Relaxed structures from a DFT study of interstitial Ca at the Frank partial of interstitial type in Si (Fd-3m)

They can include metastable forms and reference structures, such as a clean host or a free molecule. Learned potentials proposed many of the starting structures, and made any amorphous part.

The defect in the dipole's cell (CaSi624, charge +2, net moment 0.1 μB), relaxed in r2SCAN:
625
Lattice="20.0514 -20.3168 -0.0005 20.2121 20.3168 -0.0013 0 0 15.3992" pbc="T T T"
Si 25.353 -12.393 0.013
Si 25.371 -10.049 0.041
Si 18.649 -9.757 0.015
Si 14.12 -9.163 0.005
Si 20.9 -9.004 0.028
Si 14.138 -6.772 0.039
Si 23.314 5.933 0.038
Si 25.544 6.818 0.028
Si 18.797 9.018 0.025
Si 25.574 9.207 0.001
Si 21.042 9.777 0.006
Si 14.33 10.032 0.043
Si 14.354 12.373 0.013
Si 27.656 -9.529 0.078
Si 27.668 -7.146 0.082
Si 20.932 -6.652 0.057
Si 29.965 -6.692 0.113
Si 23.216 -5.961 0.066
Si 16.372 -5.9 0.056
Si 23.258 -3.58 0.082
Si 16.381 -3.521 0.101
Si 25.553 -2.865 0.081
Si 11.8 -2.814 0.113
Si 18.657 -2.739 0.101
Si 21.017 2.757 0.092
Si 14.157 2.886 0.147
Si 16.441 3.599 0.115
Si 23.288 3.554 0.067
Si 16.489 5.973 0.079
Si 9.771 6.555 0.115
Si 18.766 6.669 0.056
Si 12.044 7.113 0.091
Si 12.049 9.485 0.067
Si 29.99 -4.339 0.175
Si 18.694 -0.367 0.169
Si 20.964 0.385 0.152
Si 9.751 4.158 0.166
Si 14.168 0.467 0.261
Si 11.908 -0.298 0.417
Si 8.301 -1.338 1.477
Si 6.014 -1.133 1.607
Ca 28.285 0.352 1.745
Si 5.949 1.129 1.669
Si 31.315 1.251 1.734
Si 22.092 18.356 1.75
Si 19.738 -19.145 1.782
Si 6.387 -4.762 1.843
Si 8.505 -3.634 1.839
Si 35.919 -1.97 1.803
Si 33.816 -1.154 1.764
Si 33.636 1.106 1.77
Si 3.839 1.961 1.757
Si 37.799 1.978 1.78
Si 22.133 16.016 1.841
Si 19.945 19.162 1.779
Si 24.109 -16.056 1.878
Si 17.552 -15.996 1.862
Si 19.748 -15.199 1.871
Si 26.435 -13.251 1.937
Si 13.068 -13.22 1.884
Si 19.752 -12.867 1.904
Si 15.256 -12.238 1.9
Si 21.988 -12.135 1.918
Si 15.273 -9.877 1.928
Si 10.813 -9.573 1.894
Si 17.504 -9.018 1.943
Si 10.859 -7.193 1.888
Si 33.361 -4.777 1.918
Si 35.649 -4.268 1.887
Si 26.751 3.563 1.939
Si 31.152 3.608 1.862
Si 6.355 4.74 1.899
Si 33.281 4.762 1.861
Si 26.743 6.039 1.925
Si 28.852 7.215 1.887
Si 22.19 9.04 1.931
Si 28.89 9.597 1.889
Si 17.685 9.813 1.948
Si 24.415 9.905 1.917
Si 17.712 12.147 1.917
Si 24.43 12.26 1.886
Si 19.942 12.886 1.895
Si 13.281 13.216 1.944
Si 26.614 13.229 1.866
Si 19.941 15.216 1.863
Si 28.74 -10.45 2.008
Si 22.016 -9.798 1.95
Si 24.295 -9.169 1.966
Si 31.046 -7.603 2.011
Si 24.332 -6.799 1.989
Si 17.526 -6.654 1.976
Si 26.62 -6.175 2.005
Si 12.981 -6.032 1.966
Si 19.792 -5.876 1.986
Si 26.661 -3.752 2.019
Si 12.967 -3.597 2.027
Si 19.823 -3.511 2.015
Si 28.954 -3.127 2.026
Si 22.119 -2.784 2.014
Si 15.227 -2.74 2.033
Si 22.191 -0.411 2.037
Si 24.501 0.382 2.025
Si 17.585 2.795 2.04
Si 24.475 2.769 1.979
Si 19.871 3.533 2.015
Si 19.907 5.896 1.982
Si 13.105 6.193 2.027
Si 22.167 6.68 1.962
Si 15.384 6.816 2.001
Si 8.689 7.489 2.025
Si 15.413 9.176 1.972
Si 10.976 10.365 2.004
Si 17.559 0.42 2.096
Si 10.783 3.153 2.124
Si 13.064 3.79 2.063
Si 15.296 -0.346 2.158
Si 10.869 0.717 2.416
Si 8.821 -0.066 3.34
Si 5.036 -1.921 3.554
Si 7.146 1.597 3.589
Si 20.749 -18.338 3.711
Si 32.676 -1.659 3.698
Si 2.882 -1.152 3.666
Si 36.877 -1.148 3.733
Si 30.985 -0.036 3.702
Si 2.838 1.161 3.684
Si 36.816 1.165 3.707
Si 34.659 1.935 3.667
Si 18.959 18.352 3.721
Si 20.823 -15.996 3.791
Si 23.041 -15.256 3.806
Si 16.458 -15.227 3.791
Si 16.429 -12.905 3.822
Si 23.074 -12.942 3.841
Si 18.643 -12.094 3.832
Si 11.96 -10.227 3.822
Si 9.71 -6.54 3.801
Si 5.183 -4.211 3.757
Si 9.729 -4.149 3.785
Si 32.265 -3.936 3.836
Si 7.434 3.884 3.821
Si 29.982 4.182 3.818
Si 34.498 4.229 3.782
Si 29.993 6.572 3.816
Si 32.128 7.725 3.814
Si 25.585 9.179 3.828
Si 27.742 10.252 3.812
Si 21.052 12.117 3.821
Si 27.788 12.618 3.792
Si 16.628 12.944 3.844
Si 23.26 12.934 3.802
Si 16.659 15.257 3.815
Si 23.226 15.253 3.77
Si 18.871 16.01 3.789
Si 25.354 -12.389 3.862
Si 25.374 -10.044 3.889
Si 18.654 -9.752 3.865
Si 27.659 -9.521 3.926
Si 14.121 -9.163 3.856
Si 20.905 -9 3.878
Si 27.679 -7.137 3.929
Si 14.14 -6.771 3.887
Si 29.975 -6.676 3.929
Si 20.937 -6.648 3.907
Si 23.221 -5.955 3.917
Si 16.376 -5.898 3.904
Si 29.958 -4.315 3.92
Si 23.259 -3.576 3.941
Si 16.389 -3.518 3.947
Si 18.67 -2.737 3.945
Si 29.114 -1.426 3.872
Si 21.039 2.752 3.929
Si 23.316 3.539 3.912
Si 23.328 5.918 3.878
Si 16.489 5.973 3.927
Si 18.765 6.67 3.902
Si 25.569 6.776 3.854
Si 18.796 9.019 3.874
Si 12.046 9.491 3.942
Si 21.041 9.777 3.851
Si 14.329 10.033 3.898
Si 14.353 12.374 3.874
Si 25.55 -2.865 3.954
Si 11.798 -2.815 3.961
Si 18.733 -0.366 3.99
Si 21.026 0.381 3.966
Si 14.156 2.885 3.995
Si 27.912 2.873 3.967
Si 16.44 3.599 3.961
Si 9.749 4.159 4.016
Si 9.77 6.556 3.965
Si 12.042 7.117 3.955
Si 25.543 -0.438 4.066
Si 14.163 0.467 4.106
Si 11.904 -0.299 4.264
Si 27.75 0.395 4.596
Si 8.299 -1.337 5.325
Si 6.012 -1.133 5.456
Si 5.944 1.129 5.521
Si 31.479 1.359 5.55
Si 19.745 -19.142 5.641
Si 33.81 -1.133 5.634
Si 33.75 1.131 5.6
Si 3.834 1.963 5.609
Si 37.809 1.983 5.643
Si 22.099 18.357 5.606
Si 19.954 19.164 5.642
Si 24.11 -16.053 5.728
Si 17.554 -15.991 5.713
Si 19.751 -15.196 5.721
Si 13.084 -13.203 5.739
Si 10.811 -9.571 5.744
Si 10.859 -7.192 5.736
Si 6.387 -4.763 5.69
Si 35.64 -4.266 5.739
Si 8.504 -3.634 5.687
Si 35.907 -1.97 5.667
Si 31.191 3.662 5.732
Si 6.356 4.745 5.749
Si 33.31 4.787 5.722
Si 28.837 7.222 5.746
Si 28.887 9.601 5.74
Si 24.418 9.9 5.745
Si 24.431 12.256 5.722
Si 19.945 12.885 5.745
Si 26.615 13.228 5.711
Si 19.944 15.215 5.714
Si 22.135 16.016 5.691
Si 26.437 -13.245 5.787
Si 19.754 -12.864 5.754
Si 15.267 -12.228 5.751
Si 21.991 -12.132 5.768
Si 15.277 -9.871 5.778
Si 22.019 -9.794 5.8
Si 24.298 -9.163 5.815
Si 17.506 -9.015 5.792
Si 24.335 -6.794 5.838
Si 17.526 -6.653 5.825
Si 12.982 -6.032 5.814
Si 19.79 -5.877 5.835
Si 33.345 -4.762 5.766
Si 28.919 -3.046 5.824
Si 19.872 3.531 5.849
Si 19.909 5.894 5.822
Si 26.71 6.074 5.804
Si 22.168 6.679 5.797
Si 22.191 9.039 5.772
Si 15.413 9.176 5.823
Si 17.686 9.812 5.798
Si 17.714 12.146 5.77
Si 13.27 13.231 5.799
Si 28.74 -10.439 5.857
Si 31.02 -7.527 5.88
Si 26.624 -6.169 5.852
Si 26.647 -3.746 5.871
Si 12.968 -3.597 5.874
Si 19.82 -3.514 5.867
Si 22.109 -2.78 5.872
Si 15.229 -2.741 5.878
Si 22.119 -0.404 5.921
Si 17.567 0.419 5.919
Si 17.586 2.794 5.88
Si 24.449 2.77 5.855
Si 26.7 3.639 5.869
Si 13.064 3.788 5.913
Si 13.106 6.189 5.88
Si 15.384 6.815 5.851
Si 8.692 7.496 5.875
Si 10.964 10.416 5.868
Si 15.301 -0.347 5.992
Si 24.381 0.379 5.956
Si 10.782 3.152 5.973
Si 10.867 0.717 6.264
Si 28.777 -0.665 6.601
Si 8.82 -0.065 7.188
Si 5.042 -1.922 7.406
Si 30.881 0.079 7.379
Si 7.145 1.598 7.438
Si 32.56 -1.598 7.521
Si 2.889 -1.152 7.521
Si 2.837 1.162 7.54
Si 34.682 1.939 7.538
Si 20.748 -18.336 7.572
Si 20.826 -15.993 7.642
Si 16.466 -15.223 7.646
Si 9.71 -6.536 7.65
Si 5.186 -4.213 7.607
Si 9.729 -4.147 7.634
Si 36.875 -1.147 7.588
Si 36.831 1.167 7.576
Si 34.51 4.232 7.643
Si 27.787 12.625 7.641
Si 23.264 12.929 7.645
Si 23.229 15.249 7.616
Si 18.871 16.007 7.638
Si 18.956 18.349 7.576
Si 23.044 -15.253 7.656
Si 16.433 -12.902 7.674
Si 23.077 -12.938 7.691
Si 25.358 -12.381 7.712
Si 18.645 -12.093 7.683
Si 11.958 -10.226 7.673
Si 25.378 -10.035 7.74
Si 18.654 -9.752 7.714
Si 14.119 -9.163 7.705
Si 20.903 -9.001 7.727
Si 14.137 -6.772 7.737
Si 32.258 -3.888 7.681
Si 7.435 3.885 7.67
Si 29.957 4.187 7.667
Si 23.307 5.938 7.729
Si 29.986 6.575 7.667
Si 18.766 6.667 7.747
Si 25.531 6.839 7.702
Si 32.123 7.727 7.662
Si 18.799 9.017 7.721
Si 25.567 9.219 7.678
Si 21.043 9.776 7.696
Si 14.327 10.037 7.747
Si 27.738 10.263 7.661
Si 21.055 12.115 7.669
Si 14.349 12.379 7.722
Si 16.627 12.945 7.695
Si 16.658 15.258 7.663
Si 27.665 -9.507 7.776
Si 27.667 -7.117 7.781
Si 20.933 -6.649 7.756
Si 29.929 -6.53 7.789
Si 23.215 -5.957 7.766
Si 16.372 -5.901 7.753
Si 29.931 -4.1 7.804
Si 23.256 -3.578 7.795
Si 16.381 -3.522 7.796
Si 25.544 -2.854 7.815
Si 11.8 -2.815 7.809
Si 18.657 -2.74 7.794
Si 18.678 -0.368 7.841
Si 20.937 0.386 7.817
Si 21.006 2.758 7.78
Si 14.157 2.883 7.842
Si 27.863 2.899 7.829
Si 16.441 3.597 7.805
Si 23.274 3.56 7.76
Si 16.49 5.971 7.774
Si 9.771 6.557 7.815
Si 12.041 7.123 7.801
Si 12.043 9.501 7.784
Si 25.49 -0.428 7.934
Si 14.168 0.464 7.947
Si 9.751 4.16 7.865
Si 11.908 -0.299 8.108
Si 27.697 0.429 8.347
Si 8.304 -1.336 9.176
Si 6.018 -1.133 9.308
Si 5.947 1.129 9.373
Si 33.665 1.137 9.423
Si 31.375 1.339 9.357
Si 19.742 -19.144 9.504
Si 6.388 -4.761 9.541
Si 8.506 -3.632 9.537
Si 35.85 -1.955 9.498
Si 33.737 -1.124 9.457
Si 3.837 1.964 9.463
Si 37.804 1.98 9.514
Si 22.138 16.009 9.541
Si 22.102 18.351 9.457
Si 19.958 19.162 9.491
Si 24.111 -16.052 9.578
Si 17.559 -15.994 9.565
Si 19.754 -15.198 9.573
Si 13.079 -13.207 9.585
Si 26.438 -13.244 9.636
Si 19.753 -12.867 9.605
Si 15.263 -12.231 9.6
Si 21.988 -12.136 9.619
Si 15.274 -9.873 9.628
Si 22.013 -9.801 9.65
Si 10.81 -9.566 9.594
Si 17.503 -9.018 9.642
Si 10.858 -7.189 9.586
Si 33.343 -4.75 9.603
Si 35.636 -4.258 9.581
Si 31.177 3.654 9.57
Si 6.357 4.746 9.598
Si 33.301 4.782 9.571
Si 26.676 6.143 9.634
Si 28.831 7.238 9.591
Si 22.186 9.048 9.625
Si 28.885 9.612 9.589
Si 17.689 9.81 9.646
Si 24.407 9.921 9.6
Si 17.716 12.144 9.618
Si 24.428 12.27 9.576
Si 19.947 12.882 9.594
Si 13.262 13.241 9.64
Si 26.616 13.231 9.562
Si 19.945 15.212 9.563
Si 28.741 -10.438 9.704
Si 24.289 -9.173 9.667
Si 31.007 -7.497 9.698
Si 24.314 -6.807 9.691
Si 17.52 -6.657 9.675
Si 26.596 -6.186 9.709
Si 12.98 -6.032 9.665
Si 19.783 -5.882 9.684
Si 26.62 -3.773 9.737
Si 12.965 -3.597 9.724
Si 19.807 -3.52 9.716
Si 22.092 -2.782 9.72
Si 15.224 -2.742 9.729
Si 22.035 -0.406 9.748
Si 24.257 0.393 9.748
Si 17.574 2.795 9.733
Si 24.41 2.791 9.69
Si 19.854 3.538 9.703
Si 26.637 3.74 9.659
Si 19.9 5.899 9.675
Si 13.108 6.189 9.724
Si 22.154 6.69 9.65
Si 15.387 6.814 9.699
Si 8.694 7.497 9.723
Si 15.415 9.175 9.67
Si 10.96 10.435 9.7
Si 28.884 -3.095 9.832
Si 15.283 -0.348 9.847
Si 17.538 0.42 9.776
Si 10.785 3.152 9.822
Si 13.067 3.786 9.76
Si 10.876 0.716 10.114
Si 28.726 -0.646 10.378
Si 8.827 -0.066 11.039
Si 30.815 0.051 11.221
Si 5.044 -1.923 11.256
Si 7.153 1.598 11.287
Si 20.75 -18.338 11.427
Si 32.518 -1.607 11.364
Si 2.892 -1.153 11.369
Si 36.85 -1.15 11.417
Si 2.839 1.16 11.392
Si 36.769 1.163 11.425
Si 34.599 1.921 11.385
Si 18.938 18.351 11.413
Si 20.825 -15.995 11.494
Si 23.043 -15.256 11.507
Si 16.461 -15.232 11.493
Si 16.427 -12.909 11.522
Si 23.074 -12.942 11.541
Si 18.64 -12.098 11.533
Si 11.956 -10.225 11.521
Si 9.711 -6.535 11.501
Si 5.186 -4.213 11.459
Si 9.729 -4.146 11.485
Si 32.273 -3.903 11.532
Si 7.437 3.885 11.519
Si 29.948 4.19 11.498
Si 34.505 4.221 11.485
Si 29.984 6.578 11.509
Si 25.515 6.865 11.549
Si 32.121 7.728 11.507
Si 25.56 9.237 11.531
Si 27.737 10.267 11.513
Si 21.055 12.115 11.522
Si 27.787 12.628 11.494
Si 16.625 12.947 11.538
Si 23.266 12.928 11.505
Si 23.23 15.248 11.472
Si 16.654 15.261 11.506
Si 18.868 16.008 11.484
Si 25.356 -12.388 11.562
Si 25.373 -10.044 11.589
Si 18.648 -9.757 11.564
Si 27.66 -9.523 11.625
Si 14.118 -9.164 11.555
Si 20.898 -9.007 11.577
Si 27.66 -7.139 11.627
Si 14.135 -6.773 11.587
Si 20.923 -6.655 11.607
Si 29.931 -6.587 11.642
Si 23.203 -5.965 11.619
Si 16.37 -5.902 11.604
Si 23.236 -3.586 11.647
Si 16.376 -3.524 11.648
Si 18.65 -2.741 11.645
Si 20.991 2.761 11.631
Si 27.784 3.005 11.572
Si 23.254 3.571 11.604
Si 23.298 5.948 11.58
Si 16.49 5.971 11.627
Si 18.766 6.668 11.604
Si 12.042 7.124 11.641
Si 18.799 9.017 11.574
Si 12.043 9.504 11.617
Si 21.043 9.777 11.553
Si 14.328 10.038 11.591
Si 14.348 12.38 11.561
Si 29.964 -4.193 11.673
Si 25.519 -2.857 11.659
Si 11.8 -2.814 11.661
Si 18.657 -0.369 11.694
Si 25.325 -0.426 11.678
Si 20.905 0.389 11.664
Si 14.157 2.882 11.694
Si 16.441 3.597 11.662
Si 9.753 4.16 11.714
Si 9.773 6.558 11.663
Si 14.169 0.465 11.808
Si 11.909 -0.299 11.965
Si 27.43 0.602 11.959
Si 8.305 -1.337 13.026
Si 6.019 -1.133 13.158
Si 5.955 1.129 13.22
Si 31.259 1.272 13.233
Si 19.722 -19.145 13.346
Si 35.848 -1.957 13.337
Si 33.73 -1.141 13.288
Si 33.577 1.12 13.286
Si 3.846 1.962 13.309
Si 22.096 18.354 13.3
Si 19.948 19.162 13.328
Si 24.112 -16.054 13.428
Si 17.55 -15.999 13.415
Si 19.747 -15.202 13.423
Si 13.073 -13.217 13.429
Si 15.258 -12.237 13.448
Si 10.811 -9.566 13.444
Si 10.859 -7.189 13.437
Si 6.388 -4.762 13.393
Si 35.64 -4.262 13.431
Si 8.506 -3.633 13.389
Si 37.776 1.975 13.353
Si 31.173 3.614 13.395
Si 6.357 4.743 13.448
Si 33.292 4.767 13.406
Si 28.836 7.237 13.438
Si 28.886 9.611 13.44
Si 24.43 12.262 13.437
Si 19.945 12.884 13.444
Si 26.616 13.23 13.416
Si 19.942 15.214 13.412
Si 22.134 16.013 13.391
Si 26.437 -13.248 13.486
Si 19.747 -12.871 13.455
Si 21.983 -12.141 13.469
Si 15.271 -9.878 13.477
Si 22.009 -9.805 13.5
Si 24.286 -9.182 13.516
Si 17.5 -9.021 13.492
Si 31.022 -7.543 13.545
Si 24.314 -6.817 13.539
Si 17.518 -6.66 13.526
Si 12.981 -6.031 13.516
Si 19.779 -5.885 13.536
Si 33.352 -4.766 13.457
Si 24.399 2.789 13.524
Si 26.617 3.769 13.47
Si 19.904 5.897 13.533
Si 26.671 6.162 13.473
Si 22.16 6.687 13.512
Si 15.386 6.814 13.549
Si 22.188 9.046 13.482
Si 15.414 9.176 13.518
Si 17.687 9.811 13.496
Si 24.414 9.908 13.469
Si 10.966 10.405 13.544
Si 17.714 12.146 13.464
Si 13.27 13.227 13.488
Si 28.74 -10.445 13.555
Si 26.597 -6.206 13.552
Si 26.64 -3.796 13.571
Si 12.967 -3.596 13.577
Si 19.8 -3.524 13.567
Si 22.081 -2.787 13.57
Si 15.226 -2.74 13.583
Si 21.999 -0.412 13.593
Si 17.556 0.42 13.646
Si 24.204 0.387 13.572
Si 17.58 2.795 13.591
Si 19.862 3.535 13.565
Si 13.066 3.787 13.61
Si 13.107 6.189 13.57
Si 8.692 7.492 13.574
Si 28.965 -3.325 13.699
Si 15.294 -0.346 13.708
Si 10.784 3.152 13.673
Si 10.874 0.717 13.966
Si 27.542 0.51 14.371
Si 28.984 -1.302 14.942
Si 8.826 -0.068 14.89
Si 5.039 -1.923 15.104
Si 7.153 1.596 15.138
Si 2.885 -1.153 15.215
Si 30.917 -0.046 15.161
Si 2.841 1.16 15.232
Si 34.571 1.913 15.224
Si 20.753 -18.339 15.261
Si 20.824 -15.997 15.342
Si 16.45 -15.236 15.342
Si 5.184 -4.212 15.308
Si 9.73 -4.147 15.336
Si 32.628 -1.655 15.256
Si 36.854 -1.15 15.256
Si 36.751 1.162 15.27
Si 27.874 2.916 15.271
Si 29.98 4.182 15.321
Si 34.488 4.216 15.332
Si 27.787 12.623 15.346
Si 23.227 15.25 15.321
Si 18.869 16.01 15.334
Si 18.942 18.353 15.255
Si 23.041 -15.258 15.356
Si 16.422 -12.912 15.371
Si 23.072 -12.944 15.39
Si 18.637 -12.099 15.383
Si 11.96 -10.226 15.37
Si 9.711 -6.537 15.353
Si 32.282 -3.939 15.393
Si 25.499 -0.429 15.37
Si 7.436 3.884 15.369
Si 29.998 6.573 15.352
Si 32.128 7.727 15.354
Si 27.74 10.26 15.367
Si 21.053 12.117 15.373
Si 16.628 12.945 15.387
Si 23.262 12.931 15.357
Si 16.657 15.259 15.356
